{"compound": "AlHf₄N₃ (101̄3) surface", "space_group": "P6₃/mmc", "method": "r2SCAN+rVV10", "surface energy γ [J/m2]": 2.5}
{"compound": "Nb₃Mo (111) surface", "space_group": "Pm3̄n", "method": "r²SCAN", "surface energy γ [J/m2]": 2.5}
{"compound": "Hf₃Mo₂N₃ (001) surface", "space_group": "I4/mmm", "method": "r²SCAN", "surface energy γ [J/m2]": 1.7}
{"compound": "hcp Sc", "space_group": "P63/mmc", "system": "(10-10) surface", "method": "r²SCAN", "surface energy γ [J/m2]": 1.4}